Computed values

Task: estimate the PBE+rVV10L result for gray As (at 2 GPa, starting from the R-3m structure) (remark: doubtful: it includes the strain energy of another functional's geometry).
Answer: enthalpy with the Cmce phase taken as zero -46.86 meV/atom